Computed values

V6CN5 (space group P2/m, no. 10), biaxial ε∥ = +2%, (001) plane | DFT-LDA | N(E) within ~0.4 eV of EF: 0.831 states/eV per atom
InB5N4P2 (space group Amm2, no. 38) | r2SCAN+rVV10 | N(E) within ~0.4 eV of EF: 0.119 states/eV per atom